{"compound": "orthorhombic Ag2GeS2Te", "space_group": "Imm2", "system": "(100) surface, 6.2 Å slab", "method": "HSE06", "calculated bandgap energy [eV]": 1.52}
{"compound": "CsAuZnTe2", "space_group": "C2/m", "system": "Ga substituting for Zn, 1 in 6", "method": "r2SCAN", "length of lattice vector a [Å]": 6.741, "b-axis length [Å]": 14.55, "c-axis lattice parameter [Å]": 7.205, "mean dopant-site bond length (CN = 4) [Å]": 2.774, "volumetric strain based on volume per atom [%]": 0.558}
{"compound": "monoclinic CdGa2GeO6", "space_group": "C2/c", "method": "MACE-MPA-0+D3(BJ) (machine-learned potential)", "shear modulus (VRH average) [GPa]": 40.41, "aggregate Young's modulus Y (VRH) [GPa]": 106.5, "VRH Poisson's ratio": 0.317, "longitudinal wave velocity of the polycrystalline aggregate [km s⁻¹]": 5.310, "aggregate shear-wave velocity VS [km s⁻¹]": 2.747, "Debye temperature (elastic) [K]": 389.0}
{"compound": "tetragonal Hf2TaIr", "space_group": "P4/mmm", "system": "(110) surface, 6.9 Å slab", "method": "r2SCAN", "nearest-neighbor distance averaged over all atoms [Å]": 2.761, "film thickness t from the outermost nuclear positions [Å]": 4.697, "smallest interatomic separation [Å]": 2.656}
{"compound": "zinc-blende GaP", "space_group": "F-43m", "system": "Pd substituting for Ga, 1 in 27", "method": "PBEsol", "remark": "doubtful", "energy of substitution [eV]": 1.39}
{"compound": "Sr2IrGe", "space_group": "Amm2", "system": "(010) surface, 11.8 Å film", "method": "vdW-DF2", "near-Fermi-level density of states (DOS, window half-width ≈ 0.2 eV) [states/eV per atom]": 0.714}
{"compound": "Mo3S2SeTe3", "space_group": "Cm", "system": "sheet, 1 layer", "method": "rVV10", "cleavage energy [J/m2]": 0.48}
{"compound": "TaGe", "space_group": "P213", "system": "Si substituting for Ge, 1 in 16", "method": "r2SCAN", "energy of substitution [eV]": -0.26}